DFT results

- Cu2Ni(10-11) slab [P-3m1], 10.2 Å thick: PBEsol E_surf 1.91 J/m2
- Au2NiZn(110) slab [P4mm], 8.1 Å thick: PET-OMat-S (machine-learned potential) E_surf 1.01 J/m2
- CuSbSe3Sn(010) slab [P21/m], 6.0 Å thick: r2SCAN (remark: doubtful: it includes the strain energy of another functional's geometry) E_surf 0.30 J/m2
- Pt5Sn(010) slab [Cmmm], 11.9 Å thick: r2SCAN E_surf 1.87 J/m2
- AgBO2(001) slab [C2/c], 9.5 Å thick: PBEsol E_surf 0.70 J/m2
- C4CrNb2Zr(11-20) slab [R3m], 7.9 Å thick: PBEsol E_surf 2.89 J/m2
- BBrMg2N2(001) slab [C2/c], 12.2 Å thick: HSE12s (remark: doubtful: it includes the strain energy of another functional's geometry) E_surf 0.52 J/m2
- AsCZr3(110) slab [Cmcm], 10.0 Å thick: r2SCAN E_surf 2.28 J/m2